Computed values

At the PET-OMat-S (machine-learned potential) level, Ni$_4$Sc$_2$BCSi$_2$ [Amm2] shows a bulk elastic modulus of 177 GPa. According to SCAN+rVV10, ordered Al$_{0.5}$In$_{0.5}$GaO$_3$ [Cm] (remark: doubtful) has a m$_h$* (harmonic average over directions) of 1.493 mₑ. According to r2SCAN meta-GGA, GaRu$_2$Ge [Fm$\bar{3}$m] has a lowest zone-center optical phonon frequency (negative if imaginary) of 172.6 1/cm. According to BEEF-vdW, GaZr$_4$Si [I422] has an E$_f$ of -0.61 eV per atom. At the WC level, Y2C [Cmcm] (remark: doubtful: it includes the strain energy of another functional's geometry) shows an energy difference ΔE with respect to the R$\bar{3}$m phase of 87.33 meV atom⁻¹. According to DFT (PBEsol), AlInTe$_3$ [Cc] has a computed lowest direct bandgap of 1.073 eV. At the rVV10 level, SnTe [Pnma] (remark: without LO-TO splitting) shows a highest optical phonon frequency at Γ of 132 1/cm. According to OFR2, ordered Ba$_{0.5}$Sr$_{0.5}$O$_4$ [C2] has a V/N of 12.9 Å³ per atom. At the PET-MAD-S 1.6 (machine-learned potential) level, ordered Mo$_{0.5}$W$_{0.5}$Rh$_2$Cu [Cmmm] shows a V/N of 13.7 Å³ per atom. According to PET-OMat-S (machine-learned potential), PbZnCu$_2$Se$_4$ [I$\bar{4}$] has a V/N of 24.6 Å³ per atom. At the r2SCAN meta-GGA level, WZrGe [P$\bar{6}$2m] (remark: doubtful) shows a 300 K lattice-scattering resistivity in the basal plane of 313.6 μΩ cm, a phonon-limited resistivity along the c axis at room temperature of 129.7 μΩ cm, a total EPC strength λ of 1.608 and an electron MFP at room temperature of 0.940 nm. According to DFT (PBEsol), In$_2$NAs [P$\bar{4}$m2] has an elastic tensor component C$_{44}$ of 36.45 GPa, a ν (Hill average) of 0.340, a theoretical Vickers hardness (H$_v$, empirical model) of 4.522 GPa, a longitudinal acoustic velocity (polycrystalline average) of 4.432 km s⁻¹, an isotropic aggregate V$_S$ of 2.180 km s⁻¹ and a Debye temperature from elastic constants of 264.2 K. At the HSE06 hybrid DFT level, ordered Mg$_{0.4}$Hg$_{0.2}$Zn$_{0.4}$Te [R3m] (+6.75% shear strain between [0001] and [11-20]) shows a computed lowest direct bandgap of 1.399 eV, a total energy per atom referenced to zero strain of 6.483 meV atom⁻¹ and a shear component of the stress tensor of 0.955 GPa. At the rVV10 level, RuZrBr$_6$ [P31m] shows a bulk elastic modulus of 18 GPa. At the DFT (PBEsol) level, RhNaS$_2$ [R$\bar{3}$m] shows an elastic tensor component C$_{13}$ of 44.53 GPa, an elastic tensor component C$_{33}$ of 79.09 GPa, an elastic tensor component C$_{44}$ of 29.14 GPa, a ν (Hill average) of 0.286, a longitudinal acoustic velocity (polycrystalline average) of 5.151 km s⁻¹ and an isotropic aggregate V$_S$ of 2.821 km s⁻¹. At the r2SCAN meta-GGA level, Al$_4$Pt [R$\bar{3}$m] (on the lattice of NiAl4) shows a lowest zone-center optical phonon frequency (negative if imaginary) of 94.52 1/cm. At the MS2 level, TiGe [P6$_3$/mmc] shows a density of states within about 0.2 eV of the Fermi energy of 0.404 states/eV per atom and a Fermi-surface average of v$_F$ of 3.894 10⁵ m/s. According to SevenNet-0 (machine-learned potential), Be4Te3O [P-43m] has a Voigt–Reuss–Hill shear modulus of 21.48 GPa, a Young's modulus E in the Hill approximation of 57.85 GPa, an elastic tensor component C$_{11}$ of 83.79 GPa, an elastic tensor component C$_{12}$ of 52.58 GPa, an elastic tensor component C$_{44}$ of 26.60 GPa and a ν (Hill average) of 0.347. According to SevenNet-0 (machine-learned potential), La2AuSi [Amm2] (remark: without LO-TO splitting) has a highest optical phonon frequency at Γ of 194 1/cm. At the r2SCAN meta-GGA level, Pb$_3$Ge$_2$Si [P3m1] (remark: without LO-TO splitting) shows a highest optical phonon frequency at Γ of 290 1/cm. At the HSE06 hybrid DFT level, PbSiGe6 [I-4] shows a V/N of 24.4 Å³ per atom. According to r2SCAN meta-GGA, CaFe2Al3 [P4/mmm] has a V/N of 16.3 Å³ per atom. According to Stillinger-Weber (force field), ordered ZnS$_{0.25}$Se$_{0.5}$Te$_{0.25}$ [R3m] has a bulk elastic modulus of 88 GPa. At the GFN1-xTB (tight binding) level, Ga$_5$InAs$_6$ [P31m] (-1.5% uniaxial strain along [11-20]) (remark: without LO-TO splitting) shows a highest optical phonon frequency at Γ of 247 1/cm.